{"compound": "PdPt2Sn6", "space_group": "P-3m1", "method": "r2SCAN", "remark": "doubtful: it includes the strain energy of another functional's geometry", "E_form [eV/atom]": -0.41}
{"compound": "Ge4S2SnTe3", "space_group": "R3m", "method": "PET-OMAD-S (machine-learned potential)", "E_form [eV/atom]": -0.18}
{"compound": "Al2O6SrTi", "space_group": "C2/c", "method": "LDA", "remark": "doubtful: it includes the strain energy of another functional's geometry", "E_form [eV/atom]": -3.32}
{"compound": "BiCY3", "space_group": "P4/mbm", "method": "SG4", "remark": "doubtful: it includes the strain energy of another functional's geometry", "E_form [eV/atom]": -0.63}
{"compound": "Co3IrRhRu2", "space_group": "Pm", "method": "r2SCAN", "remark": "doubtful: it includes the strain energy of another functional's geometry", "E_form [eV/atom]": 0.09}
{"compound": "V4W", "space_group": "R-3m", "method": "PET-OMat-S (machine-learned potential)", "E_form [eV/atom]": -0.04}
{"compound": "Au5Cu4Ga2", "space_group": "C2/m", "method": "LDA", "remark": "doubtful: it includes the strain energy of another functional's geometry", "E_form [eV/atom]": -0.07}
{"compound": "Ni4PdSc5", "space_group": "P4/mmm", "method": "r2SCAN", "E_form [eV/atom]": -0.57}